First-principles data

crystal, system, theory, transition-state interatomic distance of the N–Ga bond made in the reaction [Å], transition-state interatomic distance of the H–N bond made in the reaction [Å], TS bond length of the N–H bond that is cleaved [Å], lower-bound estimate of the transition structure's imaginary frequency [cm-1]
clean Ga-adatom GaN(000-1)-(2×2) surface, "reaction N2H4(g) → N2H3* + H* (dissociative adsorption; N2H3 goes to the Ga adatom and H to the N rest atom) at an adatom and the nearest rest atom (bare Ga and bare N), 1.05 nm² cell", r2SCAN+rVV10, 2.04, 1.43, 1.27, 1149